First-principles data

| crystal | space group | case | theory | remark | result |
|---|---|---|---|---|---|
| gamma-Y2Si2O7 | - | Cl incorporated on the O sublattice (Cl(O)), crystallographic site 4e, x/a = 0.29, y/b = 0.55, z/c = 0.14 | hybrid DFT (HSE06) | - | transition level above valence band (+1/-1) 5.25 eV; transition level below conduction band (+1/-1) 1.47 eV |
| alpha-Al2O3 | R-3c | F-Zr pair (F(O)–Zr(Al)) | hybrid DFT (HSE06) | - | transition level above valence band (-1/-2) 7.08 eV; transition level below conduction band (-1/-2) 1.03 eV |
| orthorhombic KNa2BO3 | Pmmn | Pm incorporated on the Na sublattice (Pm(Na)) | r2SCAN with HSE06 band edges | further charges may be stable; 4f levels left out | transition level above valence band (+2/+1) 3.48 eV; transition level below conduction band (+2/+1) 1.20 eV; transition level above valence band (+1/0) 4.39 eV; transition level below conduction band (+1/0) 0.29 eV |
| cubic ordered Ge0.125Si0.875 | P-43m | Ga incorporated on the Ge sublattice (Ga(Ge)) | r2SCAN with HSE06 band edges | - | transition level above valence band (0/-1) 0.05 eV; transition level below conduction band (0/-1) 0.92 eV |
| monoclinic HfO2 | P21/c | Si on Hf's site next to a vacancy of Hf | hybrid DFT (HSE06) | the host may rearrange around Si_Hf–v_Hf(0); Si_Hf–v_Hf can rearrange into a lower defect | transition level above valence band (0/-3) 1.70 eV; transition level below conduction band (0/-3) 3.98 eV |
| rhombohedral La2GeI2 | R-3m | Te incorporated on the I sublattice (Te(I)) | hybrid DFT (HSE06) | - | transition level above valence band (0/-1) 0.05 eV; transition level below conduction band (0/-1) 0.65 eV |
| rhombohedral Y2Te3 | R-3m | interstitial Y (Y(i)) | r2SCAN+rVV10 with HSE06 band edges | further charges may be stable | transition level above valence band (+3/+2) 0.61 eV; transition level below conduction band (+3/+2) 0.90 eV; transition level above valence band (+2/+1) 0.99 eV; transition level below conduction band (+2/+1) 0.52 eV |
| orthorhombic GaInS3 | Cmc2_1 | substitutional Tb impurity at the In site | r2SCAN+rVV10 with HSE06 band edges | 4f levels left out | transition level above valence band (+1/0) 0.15 eV; transition level below conduction band (+1/0) 2.62 eV |
| monoclinic Ag2CdSnSe3S | Cm | F incorporated on the Se sublattice (F(Se)), site multiplicity 4, Wyckoff letter b, coordinates 0.12, 0.24, 0.74 | r2SCAN+rVV10 with HSE06 band edges | further charges may be stable | transition level above valence band (+1/-1) 0.76 eV; transition level below conduction band (+1/-1) 0.06 eV |
| orthorhombic Sc2Mo3O12 | Pbcn | interstitial Sc (Sc(i)) | r2SCAN with HSE06 band edges | further charges may be stable | transition level above valence band (+3/+2) 3.38 eV; transition level below conduction band (+3/+2) 1.76 eV; transition level above valence band (+2/+1) 4.36 eV; transition level below conduction band (+2/+1) 0.78 eV; transition level above valence band (+1/0) 4.58 eV; transition level below conduction band (+1/0) 0.56 eV |
| rhombohedral Al3O3N | R-3m | N monovacancy (V(N)) | hybrid DFT (HSE06) | further charges may be stable | transition level above valence band (0/-1) 5.74 eV; transition level below conduction band (0/-1) 0.11 eV |
| alpha-quartz SiO2 | P3221 | N on O's site next to N on O's site | PBE0 | the host may rearrange around N_O–N_O(0); N_O–N_O(0) may not be converged | transition level above valence band (+1/0) 2.80 eV; transition level above valence band (0/-1) 5.00 eV |
| rhombohedral As2Te2Se | R-3m | Te monovacancy (V(Te)) | r2SCAN+rVV10 with HSE06 band edges | further charges may be stable | transition level above valence band (+2/0) 0.55 eV; transition level below conduction band (+2/0) 0.27 eV |
| monoclinic InSbO4 | P21/c | F incorporated on the O sublattice (F(O)), crystallographic site 4e, x/a = 0.17, y/b = 0.17, z/c = 0.37 | r2SCAN with HSE06 band edges | - | transition level above valence band (+1/0) 2.71 eV; transition level below conduction band (+1/0) 0.02 eV |
| tetragonal LaAuO | P4/nmm | O monovacancy (V(O)) | r2SCAN with HSE06 band edges | The perfect crystal gains by a distortion that a defect or a carrier set off in another calculation, so it is probably unstable at 0 K, and these numbers are for the undistorted form; Its formation energy is below zero at every Fermi level, so either the crystal takes up this defect in bulk, or a competing phase that would limit it isn't listed | transition level above valence band (+2/+1) 0.34 eV; transition level below conduction band (+2/+1) 0.04 eV; transition level above valence band (+1/0) 0.37 eV; transition level below conduction band (+1/0) 0.01 eV |
| monoclinic CuGaTeSe | Cc | Se monovacancy (V(Se)) | DD-RSH-CAM | - | transition level above valence band (+2/0) 0.11 eV; transition level below conduction band (+2/0) 1.65 eV; transition level above valence band (0/-1) 0.93 eV; transition level below conduction band (0/-1) 0.82 eV; transition level above valence band (-1/-2) 1.19 eV; transition level below conduction band (-1/-2) 0.57 eV |
| triclinic Sc11Nb3O24 | P1 | interstitial Nb (Nb(i)) | hybrid DFT (HSE06) | further charges may be stable | transition level above valence band (+5/+4) 2.94 eV; transition level below conduction band (+5/+4) 1.86 eV; transition level above valence band (+4/+3) 3.25 eV; transition level below conduction band (+4/+3) 1.55 eV; transition level above valence band (+3/+2) 3.71 eV; transition level below conduction band (+3/+2) 1.09 eV |
| monoclinic AgGeSbO5 | C2/c | O monovacancy (V(O)), crystallographic site 4e, x/a = 0, y/b = 0.08, z/c = 0.25 | r2SCAN with HSE06 band edges | - | transition level above valence band (0/-1) 1.98 eV; transition level below conduction band (0/-1) 0.12 eV |
| monoclinic SrMgB2O5 | P21/c | Al incorporated on the Mg sublattice (Al(Mg)) | hybrid DFT (HSE06) | - | transition level above valence band (+1/-1) 5.40 eV; transition level below conduction band (+1/-1) 1.22 eV |
| Na3ScF6 | P21/c | F vacancy, site 4e at 0.15 0.18 0.45 | hybrid DFT (HSE06) | - | transition level above valence band (+1/0) 7.52 eV; transition level below conduction band (+1/0) 1.81 eV; transition level above valence band (0/-1) 8.34 eV; transition level below conduction band (0/-1) 0.99 eV |
| CsTeSe3 | P21/c | Cs vacancy | r2SCAN+rVV10 with HSE06 band edges | - | transition level above valence band (0/-1) 0.03 eV; transition level below conduction band (0/-1) 1.28 eV |
| cubic GaAs | - | C-vacancy pair (C(As)–V(Ga)) | hybrid DFT (HSE06) | C_As–v_Ga can rearrange into a lower defect | transition level above valence band (-1/-2) 0.51 eV; transition level below conduction band (-1/-2) 0.84 eV; transition level above valence band (-2/-3) 0.64 eV; transition level below conduction band (-2/-3) 0.71 eV |
| orthorhombic BaYAgTe3 | Cmcm | Co incorporated on the Y sublattice (Co(Y)) | hybrid DFT (HSE06) | - | transition level above valence band (-1/-2) 1.23 eV; transition level below conduction band (-1/-2) 0.13 eV |
| tetragonal NaBH4 | P42/nmc | Si incorporated on the B sublattice (Si(B)) | hybrid DFT (HSE06) | further charges may be stable | transition level above valence band (+1/-1) 5.20 eV; transition level below conduction band (+1/-1) 2.42 eV |
| cubic BaSnO3 | - | interstitial Ba (Ba(i)) | hybrid DFT (HSE06) | further charges may be stable | transition level above valence band (+2/+1) 2.48 eV; transition level below conduction band (+2/+1) 0.03 eV; transition level above valence band (+1/0) 2.51 eV; transition level below conduction band (+1/0) 0.00 eV |
| β-Ga2O3 | C2/m | Al on Ga's site next to S on O's site | hybrid DFT (HSE06) | the host may rearrange around Al_Ga–S_O(+4) | transition level above valence band (+4/+2) 1.24 eV; transition level below conduction band (+4/+2) 2.94 eV |
| tetragonal Ag2ZnSiTe4 | I-4 | Zn monovacancy (V(Zn)) | r2SCAN+rVV10 with HSE06 band edges | further charges may be stable | transition level above valence band (-1/-2) 0.29 eV; transition level below conduction band (-1/-2) 1.27 eV |
| tetragonal KBi4F13 | I-4 | O incorporated on the F sublattice (O(F)), 2c site (0, 0.5, 0.25) | hybrid DFT (HSE06) | - | transition level above valence band (+3/+1) 0.93 eV; transition level below conduction band (+3/+1) 5.67 eV; transition level above valence band (+1/0) 1.13 eV; transition level below conduction band (+1/0) 5.47 eV; transition level above valence band (0/-1) 1.35 eV; transition level below conduction band (0/-1) 5.26 eV |
| cubic Na3AsS3 | P213 | Na antisite on the As site (Na(As)) | DD-RSH-CAM | - | transition level above valence band (+2/0) 1.73 eV; transition level below conduction band (+2/0) 2.61 eV; transition level above valence band (0/-2) 2.34 eV; transition level below conduction band (0/-2) 2.00 eV |
| monoclinic Cu2HgSiTe2S2 | C2 | H interstitial (H(i)) | r2SCAN with HSE06 band edges | - | transition level above valence band (+1/-1) 0.85 eV; transition level below conduction band (+1/-1) 0.16 eV |
| monoclinic Ag2MgSiSe3S | Cm | S monovacancy (V(S)) | r2SCAN with HSE06 band edges | - | transition level above valence band (+2/0) 0.40 eV; transition level below conduction band (+2/0) 1.50 eV; transition level above valence band (0/-1) 1.59 eV; transition level below conduction band (0/-1) 0.31 eV |
| monoclinic ordered Cd0.5Zn0.5Se | Cm | Li incorporated on the Cd sublattice (Li(Cd)), Wyck. 2a, frac. coords. 0 0 0 | r2SCAN+rVV10 with HSE06 band edges | - | transition level above valence band (0/-1) 0.06 eV; transition level below conduction band (0/-1) 1.79 eV |